DFT results

amorphous InGaZnO4 with a surface OH density of 6.9 nm⁻², surface Ga atom (bonded to 4 O; 1.6 Å below the adsorbate-free surface's top heavy atom) beside the adsorbed product of the step O-ZnEt* + H2O → O-Zn(OH)* + C2H6 (earlier: ZnEt2 binds at O-H and loses Et as C2H6), adsorption density 0.86 nm⁻²
functional: r2SCAN ΔSCF on r2SCAN+rVV10 geometries
remark: its lab check passed, but had no case like this; one small patch, and a learned potential made the glass; the surface is metastable, as it has a lower form; the product may have lower forms
Ga 2p3/2 CLS relative to the substrate component: 0.52 eV
initial-state contribution to the Ga 2p3/2 core-level shift relative to the substrate peak: 0.25 eV
final-state (screening) contribution to the Ga 2p3/2 binding energy shift from the substrate line: 0.27 eV